AgBi₂InS₅ (Cmc2₁) was studied in r2SCAN, where its Ag 4d PDOS per atom integrated over occupied states equals 9.8, its Ag 4d-band center vs. VBM (occupied states) equals -3.20 eV, its Bi 6s PDOS per atom integrated over occupied states equals 1.9, its Bi 6s-band center vs. VBM (occupied states) equals -10.59 eV, its Bi 6p PDOS per atom integrated over occupied states equals 2.2 and its In 5s PDOS per atom integrated over occupied states equals 0.9.
Ca₈Pt₂Rh₃ (Cmmm) was studied in r2SCAN, where its Rh 4d PDOS per atom integrated over occupied states equals 9.0, its band center ε_4d − E_F of occupied Rh states equals -1.46 eV, its Pt 5d PDOS per atom integrated over occupied states equals 9.6 and its band center ε_5d − E_F of occupied Pt states equals -2.81 eV.
Within r2SCAN, ordered Zr₀.₅Ti₁.₅Ru (P4/mmm) is found to have a Zr 4d PDOS per atom integrated over occupied states of 3.4, a band center ε_4d − E_F of occupied Zr states of -1.32 eV, a Ti 3d PDOS per atom integrated over occupied states of 2.8, a band center ε_3d − E_F of occupied Ti states of -2.05 eV, a Ru 4d PDOS per atom integrated over occupied states of 7.4 and a band center ε_4d − E_F of occupied Ru states of -2.90 eV.
AuPt (R3̄m) was studied in r2SCAN, where its Pt 5d PDOS per atom integrated over occupied states equals 9.1, its band center ε_5d − E_F of occupied Pt states equals -2.76 eV, its Au 5d PDOS per atom integrated over occupied states equals 9.7 and its band center ε_5d − E_F of occupied Au states equals -4.15 eV.
MgZn4Bi (F-43m) was studied in r2SCAN, where its Zn 3d PDOS per atom integrated over occupied states equals 10, its band center ε_3d − E_F of occupied Zn states equals -7.93 eV, its Bi 6s PDOS per atom integrated over occupied states equals 2.0, its band center ε_6s − E_F of occupied Bi states equals -11.57 eV, its Bi 6p PDOS per atom integrated over occupied states equals 4.1 and its band center ε_6p − E_F of occupied Bi states equals -4.04 eV.
C₁₀H₁₈O₆Zn (P2₁/c) was studied in r2SCAN+rVV10, where its O 2p PDOS per atom integrated over occupied states equals 4.9 and its O 2p-band center vs. VBM (occupied states) equals -3.93 eV.
MgRh2Sb (P4/mmm) was studied in r2SCAN, where its Rh 4d PDOS per atom integrated over occupied states equals 8.6, its band center ε_4d − E_F of occupied Rh states equals -2.73 eV, its Sb 5s PDOS per atom integrated over occupied states equals 1.6, its band center ε_5s − E_F of occupied Sb states equals -10.90 eV, its Sb 5p PDOS per atom integrated over occupied states equals 3.4 and its band center ε_5p − E_F of occupied Sb states equals -5.03 eV.
Cu₃F₄K₂O₁₂P₄ (P2₁/c) was studied in r2SCAN+U, where its O 2p PDOS per atom integrated over occupied states equals 5.1, its O 2p-band center vs. VBM (occupied states) equals -2.94 eV, its F 2p PDOS per atom integrated over occupied states equals 5.5 and its F 2p-band center vs. VBM (occupied states) equals -5.43 eV.